Task: estimate the r2SCAN+rVV10 result for cubic AgI (110)/tetragonal HgCdTe2 (100) [zincblende (110)], coincidence cell 4.
Answer: reversible work per unit area to separate the interface into two free surfaces 0.25 J m⁻², minimum film–substrate interatomic distance 2.72 Å and dipole at the interface 0.80 eV

Task: estimate the r2SCAN+rVV10 result for CaF2 (110) with a Pb (001) overlayer (remark: this method failed a lab check: a work of adhesion's change between two substrates).
Answer: reversible work per unit area to separate the interface into two free surfaces 0.30 J m⁻², work of adhesion (limited to the metal's work of cohesion) 0.30 J m⁻² and equilibrium contact angle 112 °